{"formula": "hexagonal La2O3", "case": "Si_La, charge 0, spin 1/2, about Cs symmetry, nucleus: O with 4 La at 2.33 to 2.44 Å, 2.44 Å from the atom with the most spin, mean of 2 alike", "xc": "HSE06", "remark": "this charge is never the stable one; probably depends on the cell's size", "¹⁷O principal hyperfine coupling constant (smallest in magnitude) [MHz]": 1.58, "principal component of A(¹⁷O) with the second-largest magnitude [MHz]": 1.81, "oxygen-17 hyperfine interaction tensor eigenvalue farthest from zero [MHz]": -11.0, "core spin-polarisation contribution to A_iso(¹⁷O) [MHz]": 2.98}
{"formula": "monoclinic HfO2", "case": "(Si_Hf–Si_Hf) defect complex, charge -1, spin 1/2, about C1 symmetry, nucleus: O with 1 Si at 1.68 Å and 2 Hf at 2.10 to 2.18 Å, 1.68 Å from the atom with the most spin", "xc": "HSE06", "remark": "this charge is never the stable one", "¹⁷O principal hyperfine coupling constant (smallest in magnitude) [MHz]": -39.7, "principal component of A(¹⁷O) with the second-largest magnitude [MHz]": -40.7, "oxygen-17 hyperfine interaction tensor eigenvalue farthest from zero [MHz]": -69.1, "core spin-polarisation contribution to A_iso(¹⁷O) [MHz]": 6.90}
{"formula": "ZnO", "case": "(Na_Zn–N_O) defect complex, charge +2, spin 1, about C1 symmetry, nucleus: O with 4 Zn at 1.93 to 1.98 Å, 3.15 Å from the atom with the most spin", "xc": "HSE06", "¹⁷O principal hyperfine coupling constant (smallest in magnitude) [MHz]": -2.20, "principal component of A(¹⁷O) with the second-largest magnitude [MHz]": -2.26, "oxygen-17 hyperfine interaction tensor eigenvalue farthest from zero [MHz]": -6.63, "core spin-polarisation contribution to A_iso(¹⁷O) [MHz]": 0.98}
{"formula": "zircon-type ZrSiO4", "case": "(Y_Zr–F_O) defect complex, charge +1, spin 1/2, about C1 symmetry, nucleus: O with 1 Si at 1.66 Å and 2 Zr at 2.23 to 2.28 Å, 2.44 Å from the atom with the most spin", "xc": "HSE06", "¹⁷O principal hyperfine coupling constant (smallest in magnitude) [MHz]": 8.95, "principal component of A(¹⁷O) with the second-largest magnitude [MHz]": 10.2, "oxygen-17 hyperfine interaction tensor eigenvalue farthest from zero [MHz]": -143, "core spin-polarisation contribution to A_iso(¹⁷O) [MHz]": 43.1}
{"formula": "cubic Y2O3", "case": "(N_O–Al_Y) defect complex, charge +2, spin 1/2, on the Y site with 6 O at a mean 2.28 Å, about C1 symmetry, nucleus: O with 4 Y at 2.24 to 2.34 Å, 3.07 Å from the atom with the most spin", "xc": "HSE06", "¹⁷O principal hyperfine coupling constant (smallest in magnitude) [MHz]": -0.84, "principal component of A(¹⁷O) with the second-largest magnitude [MHz]": -0.97, "oxygen-17 hyperfine interaction tensor eigenvalue farthest from zero [MHz]": -6.09, "core spin-polarisation contribution to A_iso(¹⁷O) [MHz]": 1.21}
{"formula": "MgO", "case": "(N_O–N_O) defect complex, charge +2, spin 1, about D2h symmetry, nucleus: O with 6 Mg at 2.06 to 2.17 Å, 3.41 Å from the atom with the most spin, mean of 8 alike", "xc": "HSE06", "¹⁷O principal hyperfine coupling constant (smallest in magnitude) [MHz]": 0.05, "principal component of A(¹⁷O) with the second-largest magnitude [MHz]": 0.06, "oxygen-17 hyperfine interaction tensor eigenvalue farthest from zero [MHz]": -1.19, "core spin-polarisation contribution to A_iso(¹⁷O) [MHz]": 0.20}
{"formula": "m-ZrO2", "case": "(Ta_Zr–Ca_Zr) defect complex, charge -2, spin 1/2, about C1 symmetry, nucleus: O with 3 Zr at 2.10 to 2.31 Å and 1 Ta at 2.24 Å, 2.24 Å from the atom with the most spin", "xc": "HSE06", "¹⁷O principal hyperfine coupling constant (smallest in magnitude) [MHz]": 2.78, "principal component of A(¹⁷O) with the second-largest magnitude [MHz]": 4.76, "oxygen-17 hyperfine interaction tensor eigenvalue farthest from zero [MHz]": -7.45, "core spin-polarisation contribution to A_iso(¹⁷O) [MHz]": 1.41}
{"formula": "α-Al2O3", "case": "(Zn_Al–Y_Al) defect complex, charge 0, spin 1/2, about C1 symmetry, nucleus: O with 2 Al at 1.83 to 1.90 Å, 1 Zn at 2.05 Å and 1 Y at 2.10 Å, 2.3 Å from the atom with the most spin", "xc": "HSE06", "¹⁷O principal hyperfine coupling constant (smallest in magnitude) [MHz]": -12.5, "principal component of A(¹⁷O) with the second-largest magnitude [MHz]": -13.0, "oxygen-17 hyperfine interaction tensor eigenvalue farthest from zero [MHz]": -103, "core spin-polarisation contribution to A_iso(¹⁷O) [MHz]": 24.9}
{"formula": "HfZrO4", "sg": "Pc", "case": "(F_O–C_O) defect complex, polar orthorhombic phase, Hf and Zr in alternate (001) planes, charge 0, spin 1/2, on the O site with 1 Hf and 2 Zr at a mean 2.11 Å and the O site with 2 Hf and 2 Zr at a mean 2.19 Å, about C1 symmetry, nucleus: O with 2 Zr at 2.13 to 2.25 Å and 2 Hf at 2.15 to 2.25 Å, 2.55 Å from the atom with the most spin", "xc": "HSE06", "remark": "this charge is never the stable one", "¹⁷O principal hyperfine coupling constant (smallest in magnitude) [MHz]": -20.2, "principal component of A(¹⁷O) with the second-largest magnitude [MHz]": -20.5, "oxygen-17 hyperfine interaction tensor eigenvalue farthest from zero [MHz]": -47.6, "core spin-polarisation contribution to A_iso(¹⁷O) [MHz]": 7.13}
{"formula": "4H-SiC", "case": "(Si_C–O_C) defect complex, 4H polytype, charge +1, spin 1/2, on the hexagonal site of C and the quasi-cubic site of C, about Cs symmetry, nucleus: O with 3 Si at 1.78 to 1.81 Å, part of the defect, 2.7 Å from the atom with the most spin", "xc": "HSE06", "remark": "this charge is never the stable one", "¹⁷O principal hyperfine coupling constant (smallest in magnitude) [MHz]": -130, "principal component of A(¹⁷O) with the second-largest magnitude [MHz]": -130, "oxygen-17 hyperfine interaction tensor eigenvalue farthest from zero [MHz]": -156, "core spin-polarisation contribution to A_iso(¹⁷O) [MHz]": 4.57}
{"formula": "tetragonal SrTiO3", "case": "Pd_Ti, charge -1, spin 1/2, about C1 symmetry, nucleus: O with 1 Ti at 1.88 Å, 1 Pd at 2.01 Å and 4 Sr at 2.67 to 2.86 Å, 2.01 Å from the atom with the most spin", "xc": "HSE06", "remark": "some of the distortion may be the host's own", "¹⁷O principal hyperfine coupling constant (smallest in magnitude) [MHz]": -17.9, "principal component of A(¹⁷O) with the second-largest magnitude [MHz]": -18.0, "oxygen-17 hyperfine interaction tensor eigenvalue farthest from zero [MHz]": -28.2, "core spin-polarisation contribution to A_iso(¹⁷O) [MHz]": 2.20}
{"formula": "β-Ga2O3", "sg": "C2/m", "case": "Be on Ga's site next to Zr on Ga's site, charge +1, spin 1/2, on the Ga site with 4 O at a mean 1.84 Å and the Ga site with 6 O at a mean 2.00 Å, about C1 symmetry, nucleus: O with 1 Be at 1.61 Å and 2 Ga at 1.83 to 1.95 Å, 2.67 Å from the atom with the most spin", "xc": "HSE06", "¹⁷O principal hyperfine coupling constant (smallest in magnitude) [MHz]": 1.16, "principal component of A(¹⁷O) with the second-largest magnitude [MHz]": 1.35, "oxygen-17 hyperfine interaction tensor eigenvalue farthest from zero [MHz]": -10.5, "core spin-polarisation contribution to A_iso(¹⁷O) [MHz]": 3.03}
{"formula": "anatase TiO2", "case": "Sc_Ti, charge 0, spin 1/2, about C2v symmetry, nucleus: O with 2 Ti at 2.09 Å and 1 Sc at 2.24 Å, with the most spin", "xc": "HSE06", "remark": "a lower, rearranged state exists", "¹⁷O principal hyperfine coupling constant (smallest in magnitude) [MHz]": 79.4, "principal component of A(¹⁷O) with the second-largest magnitude [MHz]": 81.0, "oxygen-17 hyperfine interaction tensor eigenvalue farthest from zero [MHz]": -307, "core spin-polarisation contribution to A_iso(¹⁷O) [MHz]": 111}
{"formula": "quartz-type GeO2", "case": "(V_O–Hf_Ge) defect complex, charge +1, spin 1/2, about C1 symmetry, nucleus: O with 2 Ge at 1.74 to 1.77 Å, 1.77 Å from the atom with the most spin", "xc": "HSE06", "remark": "this charge is never the stable one", "¹⁷O principal hyperfine coupling constant (smallest in magnitude) [MHz]": -71.1, "principal component of A(¹⁷O) with the second-largest magnitude [MHz]": -71.6, "oxygen-17 hyperfine interaction tensor eigenvalue farthest from zero [MHz]": -107, "core spin-polarisation contribution to A_iso(¹⁷O) [MHz]": 7.94}
{"formula": "α-quartz SiO2", "sg": "P3221", "case": "(Ga_Si–Ga_Si) defect complex, charge -1, spin 1/2, about C1 symmetry, nucleus: O with 2 Ga at 1.90 to 1.92 Å, with the most spin", "xc": "HSE06", "¹⁷O principal hyperfine coupling constant (smallest in magnitude) [MHz]": 88.0, "principal component of A(¹⁷O) with the second-largest magnitude [MHz]": 89.5, "oxygen-17 hyperfine interaction tensor eigenvalue farthest from zero [MHz]": -323, "core spin-polarisation contribution to A_iso(¹⁷O) [MHz]": 116}